Computed values

According to PBEsol ΔSCF on r²SCAN geometries, H at an interstitial site complexed with P substituting for S in 2H-MoS$_2$ (2H polytype, at the measured lattice, charge 0, atom: Mo with 1 P at 2.37 Å and 5 S at 2.40 to 2.42 Å, 2.4 Å from the defect) (remark: such values missed their lab check, which had only other elements) has a core-level Mo 3d binding-energy shift (relative to the perfect crystal) of -0.20 eV.
At the PBEsol ΔSCF on r²SCAN geometries level, a Mo atom (bonded to 11 Mo at 2.52 to 3.18 Å; bonded to the added Mo; in the electrode's outer plane) at Mo on Al's site (1.9 Å into the amorphous Al2O3 from the electrode's outer plane) in a stack of Mo(110)/amorphous Al$_2$O$_3$/Mo(110) with an excess of 6.2 O atoms nm⁻² (remark: atoms' shifts narrowly missed their lab check; one small model of the interface; the stack has a lower, rebuilt form; includes a wider rearrangement of the stack) shows a core-level Mo 3d binding-energy shift (relative to the same atom without the defect) of -0.30 eV, an initial-state part of the Mo 3d shift (relative to the same atom without the defect) of -0.41 eV and a final-state (screening) part of the Mo 3d shift (relative to the same atom without the defect) of 0.11 eV.